Simulation summary

| formula | symmetry | case | functional | remark | result |
|---|---|---|---|---|---|
| Nb3Al | Pm-3n | free-standing 0.98 nm thick (100) film, 7 atomic layers, both faces Al/Nb-terminated, 300 K, current along the less conductive in-plane <100> axis | PBEsol on rescaled r2SCAN geometries | not checked against measurements; functionals differ widely on its moments | width-normalized ballistic conductance at ΔE_F = -0.2 eV 5.57 G₀/nm; width-normalized ballistic conductance at ΔE_F = -0.1 eV 6.05 G₀/nm; width-normalized ballistic conductance at ΔE_F = +0.1 eV 4.93 G₀/nm; width-normalized ballistic conductance at ΔE_F = +0.2 eV 5.02 G₀/nm |
| Re | P6_3/mmc | substrate-free layer, 0.72 nm thick, parallel to the (10-10) plane, conduction along [1-210] at 300 K, 6 layers of atoms, each face ending in Re and cut 0.80 Å above the layer beneath | PBEsol on rescaled r2SCAN geometries | not checked against measurements | width-normalized ballistic conductance at ΔE_F = -0.2 eV 14.4 G₀/nm; width-normalized ballistic conductance at ΔE_F = -0.1 eV 13.4 G₀/nm; width-normalized ballistic conductance at ΔE_F = +0.1 eV 12.0 G₀/nm; width-normalized ballistic conductance at ΔE_F = +0.2 eV 12.5 G₀/nm |
| Ti | P6_3/mmc | substrate-free layer, 0.67 nm thick, parallel to the (10-11) plane, conduction along [1-210] at 300 K, 6 layers of atoms, each face ending in Ti and cut 0.37 Å above the layer beneath | r2SCAN | not checked against measurements; magnetic here, unlike the bulk, perhaps spuriously; functionals differ widely on its moments; very sensitive to the Fermi level | Sharvin conductance per unit width 4.87 G₀/nm; area-specific ballistic conductance G_bal/A 0.564 ×10¹⁵ S/m²; ratio of ballistic conductance per cross-sectional area to that of the bulk 0.922; ratio of electrical conductivity to that of the bulk for a common constant relaxation time 0.745; fraction of the ballistic conductance carried by the more conductive spin channel 50 % |
| HfAl3 | I4/mmm | substrate-free layer, 0.7 nm thick, parallel to the (112) plane, D022 structure, 3 atomic planes, 300 K, transport direction [11-1] | RPBE on rescaled r2SCAN geometries | not checked against measurements | Sharvin conductance per unit width 3.96 G₀/nm; area-specific ballistic conductance G_bal/A 0.429 ×10¹⁵ S/m²; ratio of ballistic conductance per cross-sectional area to that of the bulk 0.906; ratio of electrical conductivity to that of the bulk for a common constant relaxation time 0.503 |
| Al2Cu | I4/mcm | substrate-free layer, 4.8 nm thick, parallel to the (110) plane, [1-1-1] transport at 300 K, 45-atomic-layer slab with two Al-terminated surfaces, each cleaved 1.35 Å above the underlying Al layer | PBEsol on rescaled r2SCAN geometries | not checked against measurements | width-normalized ballistic conductance at ΔE_F = -0.2 eV 49.0 G₀/nm; width-normalized ballistic conductance at ΔE_F = -0.1 eV 49.0 G₀/nm; width-normalized ballistic conductance at ΔE_F = +0.1 eV 48.8 G₀/nm; width-normalized ballistic conductance at ΔE_F = +0.2 eV 47.6 G₀/nm |
| Pt | Fm-3m | free-standing 1.13 nm thick (111) film, 5 atomic layers, with 7.5 N atoms/nm² adsorbed in an ordered layer on the top face, 300 K, current along [10-1] | RPBE on rescaled PBEsol geometries | not checked against measurements | Sharvin conductance per unit width 17.8 G₀/nm; area-specific ballistic conductance G_bal/A 1.20 ×10¹⁵ S/m²; ratio of ballistic conductance per cross-sectional area to that of the bulk 0.595; ratio of electrical conductivity to that of the bulk for a common constant relaxation time 0.384; ballistic conductance relative to the clean film along the same crystal direction 0.653 |
| AlTi | P4/mmm | substrate-free layer, 1.83 nm thick, parallel to the (110) plane, four-atom-cell indexing, 13 atomic layers, symmetric Al termination, T = 300 K, current direction [001] | PBEsol on rescaled r2SCAN geometries | not checked against measurements; functionals differ widely on its moments | Sharvin conductance per unit width 14.3 G₀/nm; area-specific ballistic conductance G_bal/A 0.611 ×10¹⁵ S/m²; ratio of ballistic conductance per cross-sectional area to that of the bulk 0.824; ratio of electrical conductivity to that of the bulk for a common constant relaxation time 0.715 |
| Os | P6_3/mmc | substrate-free layer, 0.65 nm thick, parallel to the (0001) plane, 3 atomic planes, ordered array of 7.7 F adatoms per nm² on the upper surface, at 300 K, current flow in the [11-20] direction | r2SCAN | not checked against measurements | Sharvin conductance per unit width 8.49 G₀/nm; area-specific ballistic conductance G_bal/A 1.01 ×10¹⁵ S/m²; ratio of ballistic conductance per cross-sectional area to that of the bulk 0.864; ratio of electrical conductivity to that of the bulk for a common constant relaxation time 0.772; ballistic conductance relative to the clean film along the same crystal direction 0.687 |